First-principles data

Calculations on a Zr-for-Ta substitution in Heusler TaCo₂Ga (1-in-8 replacement) with DFT (PBEsol) yield a DOS near EF (about ±0.4 eV) of 0.536 states/eV per atom and a spin polarisation in the vicinity of the Fermi level of 4.99 %.
With DFT (r2SCAN), we obtain for a neutral Nb vacancy (8-fold site) in Nb8V (I4/mmm) (27-atom cell) a DOS near EF (about ±0.4 eV) of 1.304 states/eV per atom.
With PET-OMat-S (machine-learned potential), we obtain for Co4 Ge6 Mn1 (#121) an arithmetic mean of the Voigt and Reuss shear moduli of 65.40 GPa, a Young's modulus E in the Hill approximation of 170.4 GPa, an elastic modulus C11 of 237.8 GPa, an elastic modulus C12 of 84.71 GPa, an elastic modulus C13 of 99.42 GPa and an elastic modulus C33 of 253.9 GPa.
With r2SCAN+D3(BJ), we obtain for a 2D sheet of S3 Ti1 (#63) (2 ML) an average electron effective mass of 0.63 mₑ.
With DFT (PBEsol), we obtain for a (100)-oriented surface of Cu1 Ge2 Pt1 Sr1 (#119) (6.4 Å thick film) a surface energy of 1.02 J m⁻².
With hybrid DFT (HSE06), we obtain for a neutral Pb-on-Se antisite (next to 1 Cd and 2 Pb) in PbCdSeTe (P1) (36-atom cell, from the pure elements) (remark: doubtful: it includes the strain energy of another functional's geometry) a defect formation enthalpy ΔHf of 2.13 eV.
With DFT (PBEsol), we obtain for an O-for-F substitution in cubic perovskite CsSrF₃ (1-in-21 replacement) a computed ε(lowest unoccupied) − ε(highest occupied) of 0.754 eV.
With DFT (PBEsol), we obtain for B1 Cr1 O4 (#82) a unit cell dimension a of 4.558 Å and a lattice parameter c of 7.276 Å.
With r2SCAN-L, we obtain for a neutral P vacancy defect in Ba1 P1 Pd1 (#198) (24-atom supercell, elemental reference states) (remark: doubtful: it includes the strain energy of another functional's geometry) a defect formation enthalpy ΔHf of 2.69 eV.
Calculations on As substituting for Te (site 1 of 2) in Cu2ZnSiSTe3 (Cm) (1 in 12) with DFT (r2SCAN) yield a substitutional energy of 0.57 eV.
With DFT (PBEsol), we obtain for V3Pt5 (Amm2) an atomic volume of 14.1 Å³ per atom.
Calculations on Ba1 Ni1 O2 (#152) with DFT (PBEsol) yield a bulk modulus B0 of 98 GPa.
Calculations on the (11-20) surface of AuSnBi (P3m1) (8.4 Å film) with DFT (r2SCAN) yield a DOS near EF (about ±0.2 eV) of 0.563 states/eV per atom.
With DFT (r2SCAN), we obtain for a (101)-oriented surface of Al4 Hf1 Ti2 (#139) (8.3 Å thick film) an average nearest-neighbour interatomic distance of 2.639 Å, a slab thickness between the outermost nuclei of 6.568 Å and a shortest interatomic distance d_min of 2.567 Å.
Calculations on the (100) surface of orthorhombic YFeO3 (Pnma) (5.5 Å film) with DFT (r2SCAN) yield a total magnetic moment per atom of 0.79 Bohr magnetons per atom.
Calculations on a neutral Pt vacancy defect (11-fold site) in Ag1 Pt5 Si1 (#123) (28-site supercell) with DFT (PBEsol) yield a DOS near EF (about ±0.4 eV) of 0.720 states/eV per atom.